First-principles data

| Crystal | Symmetry | Theory | Volume [Å³/atom] |
|---|---|---|---|
| Zn3GeAs2Se2 | P-4m2 | r²SCAN+rVV10 | 22.4 |
| LiBa$_{2}$GaP$_{2}$S | #119 | r2SCAN | 23.3 |